Computed values

breakup of surface-bound SiClI into an adsorbed SiI fragment and one chlorine adatom on the scandium/silicon-terminated (010) face of ScSi (c the shortest axis, b the longest) by rev-vdW-DF2 (remark: the saddle is mainly another motion than the bond's breaking) → Cl-Si distance in the transition state (breaking bond) 2.20 Å, magnitude of the transition state's imaginary frequency (rigid slab) 34 cm-1, net Bader charge on the adsorbate in the transition state -1.19 e, zero-point correction to the forward barrier 0.00 eV
Si3N4 on Si(001), N vacancy with added 2 F (charge 0; spin moment 1 μB; at the interface; nearest its centre are F at 1.2 Å, F at 1.2 Å and Si at 1.9 Å) in a stack by PBEsol on HSE06 geometries (remark: atoms' shifts narrowly missed their lab check; one small model of the interface) → initial-state Si 2p binding-energy shift caused by the defect (one atom 1.9 Å from the defect's centre) 0.09 eV, initial-state Si 2p binding-energy shift caused by the defect (one atom 2.3 Å from the defect's centre) 0.17 eV, initial-state N 1s binding-energy shift caused by the defect (one atom 2.7 Å from the defect's centre, the lower in value of 2 sorts there) -0.07 eV, initial-state N 1s binding-energy shift caused by the defect (one atom 2.7 Å from the defect's centre, the higher in value of 2 sorts there) 0.13 eV, initial-state Si 2p binding-energy shift caused by the defect (one atom 2.8 Å from the defect's centre) -0.51 eV, initial-state N 1s binding-energy shift caused by the defect (one atom 2.9 Å from the defect's centre) 0.20 eV
a-In-Ga-O (cation ratio In:Ga = 2:1), O atom (bonded to 3 In; 3.08 Å from the defect) at an O vacancy with one H 4.4 Å away (charge +1; as H on metal; the missing O was bonded to 1 In and 2 Ga; the metals nearest to the vacant site are Ga at 2.1 Å, Ga at 2.5 Å, In at 2.7 Å, In at 3.1 Å and Ga at 3.2 Å) by r2SCAN (remark: not checked against measurements; a learned potential made the glass; without the cell's charged background, about 0.2 eV higher per unit of positive charge; with the core hole its sign may differ) → initial-state O 1s binding-energy shift (relative to its element's mean in the defect-free film) -0.29 eV, initial-state O 1s binding-energy shift (relative to the same atom without the defect) 0.09 eV
a-Ga-Zn-O (cation ratio Ga:Zn = 1:5), Zn atom (bonded to 4 O; 3.76 Å from the defect) at an O vacancy with one H 2.3 Å away (charge -1; as H on metal; the missing O was bonded to 1 Ga and 3 Zn; the metals nearest to the vacant site are Zn at 1.3 Å, Ga at 1.5 Å, Zn at 2.0 Å, Zn at 2.4 Å and Zn at 3.5 Å) by r2SCAN (remark: not checked against measurements; a learned potential made the glass; metals trap two of the electrons, and in HSE06 such forms are almost never as stable as charge +1; without the cell's charged background, about 0.2 eV higher per unit of positive charge; with the core hole its sign may differ) → initial-state Zn 1s binding-energy shift (relative to its element's mean in the defect-free film) -0.29 eV, initial-state Zn 1s binding-energy shift (relative to the same atom without the defect) 0.01 eV
bare (110) surface of GaAs, etch step CH3Cl(g) → CH3 (on 1 As) + Cl (on 1 Ga) (CH3Cl breaking its C-Cl bond), 1.35 nm² cell by HSE06-D3(BJ)//r2SCAN+rVV10 (remark: its k-points omit Γ, so the gap may be too wide) → calculated gap of the thin slab with its surface states (before the step) 2.03 eV, highest occupied level of the slab (before the step, relative to vacuum) -5.70 eV, lowest unoccupied level of the slab (before the step, relative to vacuum) -3.67 eV, calculated gap of the thin slab with its surface states (at the transition state) 2.03 eV, calculated gap of the thin slab with its surface states (with the products adsorbed) 2.01 eV
C-type Sc₂O₃, substitutional lanthanum impurity at the scandium site (La_Sc), on the 8a site with 6 O neighbours at a mean 2.12 Å by HSE06 (remark: the carriers may be the host's own; a charge may not be stable) → highest stable charge 2 e
bare InN(112̄0) surface, reaction Ga(CH3)3(g) → Ga(CH3)2* + CH3* (dissociative adsorption; Ga(CH3)2 goes to the N atom and CH3 to the In atom) at two bonded surface atoms (bare In and bare N), 1.40 nm² cell by r2SCAN+rVV10 (remark: not checked against measurements) → adsorption energy before reaction (negative if bound) -1.99 eV, reaction energy (from the separated reactants to the product) -2.19 eV
Pt(111)/w-Al₀.₆₇Sc₀.₃₃N(0001)/Pt(111) capacitor in short circuit, 8 cation planes thick, ordered alloy with zigzag chains of the rarer cation, fcc Pt strained to fit the film, single domain, with In in place of all the outermost cations at its top interface, polarized toward the top interface by r2SCAN+rVV10 (remark: not checked against measurements; a band edge is near the Fermi level in r2SCAN+rVV10, so carriers may spill into the film) → out-of-plane electric field in the film (negative if it opposes the polarization) 7.6 MV/cm
C substituting for Hf near the a-HfO₂/a-InGaZn₄O₇ interface, 1.2 Å into the amorphous HfO2 from interface 1, at a site bonded to 5 O by HSE06 (remark: one site in one model) → net spin moment (charge state 0) 0.00 μB, length of the C atom's shortest bond, to O (charge state 0) 1.243 Å, intrinsic atomic orbital (IAO) charge of the C atom (charge state 0) 0.76 e
amorphous In-Ga oxide (In:Ga = 1:1), O atom (bonded to 2 In and 1 Ga; 3.15 Å from the defect) at interstitial H (charge -1; as a hydroxyl; nearest metals Ga at 2.6 Å, In at 2.6 Å, In at 2.6 Å, Ga at 3.1 Å and In at 3.2 Å) by r2SCAN (remark: such values missed their lab check; a learned potential made the glass; it may ionize in a larger cell; metals trap two of the electrons, and in HSE06 such forms are almost never as stable as charge +1; includes a lasting rearrangement of the glass) → quadrupole coupling C_Q of ¹⁷O 3.27 MHz, field-gradient asymmetry η 0.68
α-Al₂O₃ (0001) (hydroxylated, bridging OH: 15.3 nm⁻²), C atom (in a molecule with no bond to the surface; bonded to 3 H and Al; one of 3 alike) of intact adsorbed Al2Me6, coverage 0.73 per nm² by PBEsol ΔSCF on r2SCAN+rVV10 geometries (remark: not checked against measurements; partly dissociated, with a bond stretched by over 18%) → core-level C 1s binding-energy shift (relative to C bonded to 3 H and Al in gaseous Al2Me6) -1.80 eV
rhenium–thallium neutral-atom pair in isolation, lowest electronic state found, relative to the separate atoms by scalar-relativistic ωB97M-V (remark: not checked against measurements) → interaction energy (1 Å apart) 345.9 eV, interaction energy (1.1 Å apart) 220.5 eV
α-quartz SiO₂ in P3₂21, no. 154, tin–germanium defect pair (Sn_Si–Ge_Si), charge -1, spin 1/2, about C1 symmetry, nucleus: O with 1 Si at 1.58 Å and 1 Sn at 1.98 Å, 1.98 Å from the atom with the most spin by HSE06 (remark: a lower, rearranged state exists) → principal ¹⁷O hyperfine value (smallest in size) -37.8 MHz, principal ¹⁷O hyperfine value (middle in size) -38.0 MHz, principal ¹⁷O hyperfine value (largest in size) -47.0 MHz, core-polarization part of the isotropic ¹⁷O hyperfine coupling 1.30 MHz
reaction SiHC(CH3)(NCH3)2* → Me-amd* + SiH* on Ni(111), Me-amd: N,N'-dimethylacetamidinate by optB88-vdW//rev-vdW-DF2 (remark: the same calculation in rev-vdW-DF2 missed its lab check) → activation barrier from the adsorbed reactant 0.02 eV
MgCp2 adsorbed on bare RuAl(110), coverage 1.00 per nm², intact by r2SCAN+rVV10 (remark: partly dissociated, with a bond stretched by over 18%; at best metastable, as a reacted form is lower in r2SCAN+rVV10) → shortest bond from adsorbate Mg to surface Al 3.01 Å, largest change in Mg-C bond length on adsorption 1.522 Å, largest change in C-C bond length on adsorption 0.026 Å, largest change in C-H bond length on adsorption 0.026 Å
GaInSeTe₂ monolayer (α-In₂Se₃ type, Te-Ga-Se-In-Te bottom to top), relaxed from a polar start, fourfold metal below and sixfold above by r2SCAN+rVV10 (remark: not checked against measurements) → valence band maximum relative to the vacuum above (at Γ) -5.600 eV, conduction band minimum relative to the vacuum above (at Γ) -4.882 eV